[hybrid DFT (HSE06)] Bi2O7Te2 (C2/m), (010) surface, outermost layer Bi, subsurface 2 O, from the bulk band edges: E_vac − E_CBM = 2.06 eV
[r²SCAN+rVV10] lithium strontium antimonide LiSrSb (Pnma), (101) surface, outermost layer Li, subsurface Sb, from the bulk band edges: E_vac − E_CBM = 2.75 eV
[DFT (r2SCAN)] Sr2ZnGe2O7 (P-421m), (110) surface, ending in GeO over 2 O, from the bulk band edges: E_vac − E_CBM = 3.01 eV
[DFT (r2SCAN)] monoclinic wolframite-type cupric tungstate, (011) surface, outermost layer O, subsurface Cu, from the bulk band edges: E_vac − E_CBM = 5.33 eV
[r²SCAN+rVV10] CuC5N2H5I (P-1), (121) surface, outermost layer H, subsurface I, from the bulk band edges: E_vac − E_CBM = 4.31 eV
[r²SCAN+rVV10] Zn2TeSe (P-4m2), (001) surface, ending in half a plane of Zn over Te, from the bulk band edges: E_vac − E_CBM = 3.74 eV
[r²SCAN+U+rVV10] CsWCl6 (C2/c), (133) surface, ending in 2 Cl (out of CsWCl6) over CsWCl4 (out of CsWCl6) and CsWCl6, from the bulk band edges: E_vac − E_CBM = 5.46 eV
[DFT (r2SCAN)] lithium orthoplumbate (Li4PbO4) (Cmcm), (112) surface, outermost layer Li, subsurface 2 O, from the bulk band edges: E_vac − E_CBM = 4.23 eV
[DFT (r2SCAN)] barium zinc fluoride BaZn2F6 (P-31m), (10-10) surface, outermost layer a half layer of BaF2, subsurface Zn, from the bulk band edges: E_vac − E_CBM = 2.27 eV
[r²SCAN+rVV10] AgAsIn2S2 (I-4m2), (001) surface, outermost layer a half layer of Ag, subsurface S, from the bulk band edges: E_vac − E_CBM = 5.15 eV
[hybrid DFT (HSE06)] Ba2GeSe2S2 (P21/m), (010) surface, ending in Se over Ba2GeS2, from the bulk band edges: E_vac − E_CBM = 3.18 eV
[r²SCAN+rVV10] F10HPPb2 (P-1), (10-1) surface, outermost layer 2 F, subsurface F, from the bulk band edges: E_vac − E_CBM = 2.36 eV